Computed values

formula & symmetry & system & method & result \\
\hline
intermetallic ReIr & P$\bar{6}$m2 & - & the bands' velocities (r2SCAN, with PBEsol's spin-orbit correction) & plasma frequency (r2SCAN, with any SOC correction) 7.31 eV \\
intermetallic Ta$_4$Ru & I4/m & (210) surface plane & DFT (r2SCAN) & surface energy per unit area 2.79 J/m² \\
chalcopyrite silver selenogallate & - & - & AMSET without the carriers' screening of phonons (r2SCAN's bands fitted to HSE06's, with spin-orbit coupling) & polar optical phonon (POP) fraction of intrinsic hole scattering at 600 K 93 %; p-type power factor anisotropy at 600 K (AMSET, best-axis peak over worst-axis value at the same doping) 1.1; maximum p-type power factor along the best axis at 600 K from AMSET 9.5 μW/(cm K²); electrical conductivity σ computed with AMSET for 10¹⁹ cm⁻³ hole doping at 600 K 20 S/cm; hole drift mobility μ computed using AMSET at a carrier density of 10¹⁹ cm⁻³ and 600 K 13 cm²/Vs \\
Sc3InN2 & P63/mmc & - & hybrid DFT (HSE06) & formation energy from the elements -1.55 eV per atom \\
magnesium mercury oxide (Mg$_3$HgO$_4$) & Cm & - & DFT (r2SCAN) & bulk modulus 110 GPa \\
Cu3Ga3SnSe8 & P-4 & - & hybrid DFT (HSE06) & computed E$_g$ 1.22 eV \\
titanium tungsten nitride (Ti$_3$WN$_4$) & Pm$\bar{3}$m & - & hybrid DFT (HSE06) & computed E$_g$ 0.00 eV \\
Be2Ge2As3P & C2 & - & DFT (r2SCAN) & maximum directional lattice thermal conductivity at 300 K from the Boltzmann transport equation with r2SCAN 41.84 W/mK; relative increase in r²SCAN κ$_{lat}$ at T = 300 K on removing phonon-isotope scattering 8.8 % \\
Mg6Au & Cmcm & (110) surface & DFT (r2SCAN) & vacuum work function 3.63 eV \\
Ca$_3$Ge$_9$B$_{36}$C & R3m & - & r2SCAN, of the electrons alone, at long wavelengths & birefringence 0.057; index of refraction 2.982 \\
indium gallium sulfide (InGa$_2$S$_4$) & Fd$\bar{3}$m & - & DFT (r2SCAN) & bulk modulus 72 GPa \\
sodium gold telluride (NaAuTe) & P6$_3$/mmc & - & DFT (r2SCAN) & net magnetization 0.00 μB per atom \\